| compound | space group | theory | result |
|---|---|---|---|
| orthorhombic Ho2Ni3Si5 | Ibam, #72 | r2SCAN meta-GGA | elastic constant (C11) 244 GPa; elastic constant (C12) 115 GPa; elastic constant (C13) 97.8 GPa; elastic constant (C22) 242 GPa; elastic constant (C23) 92.0 GPa; elastic constant (C33) 232 GPa |
| hexagonal UCuGe | P-6m2, #187 | r2SCAN meta-GGA | quadrupole coupling size (Ge) 3.02 MHz; highest NQR line (Ge) 0.470 MHz |